With r²SCAN+U, we obtain for LiTl3V2Cl9 in C2/m, #12 a computed band gap of 0.2 eV.
With r²SCAN+rVV10, we obtain for Y3ScSb2 in Immm a states at the Fermi level per eV per atom of its element (Y 4d) of 1.18, a states at the Fermi level per eV per atom of its element (Sc 3d) of 1.09, a states at the Fermi level per eV per atom of its element (Sb 5s) of 0.009 and a states at the Fermi level per eV per atom of its element (Sb 5p) of 0.071.
With DFT (r2SCAN), we obtain for SrNi4Ge2 in I4/mcm, #140 a states at the Fermi level of 0.59 per eV per atom.
Calculations on RbNp2S6 in Immm with r²SCAN+rVV10 yield a nearest neighbours (S–S) of 2.09 Å, a nearest neighbours (Np–S) of 2.77 Å and a nearest neighbours (Rb–S) of 3.40 Å.
With r²SCAN+rVV10, we obtain for Sr3CeTh2P6 in C2/m a distance to the next valence band of 0.00 eV.
Calculations on BaAuPuS3 in Cmcm with DFT (r2SCAN) yield a band centre from the valence band top (filled shells, Pu 5f) of -0.95 eV, an electrons per atom (filled shells, S 3p) of 4.8 and a band centre from the valence band top (filled shells, S 3p) of -3.52 eV.
With r²SCAN+rVV10, we obtain for K4LiCe3Se8 in R-3m, #166 a magnetisation of 0.025 T and a spin polarisation at Fermi level of 100 %.
Calculations on UHBr6 in P-1, #2 with hybrid DFT (HSE06) yield a computed band gap of 2.7 eV.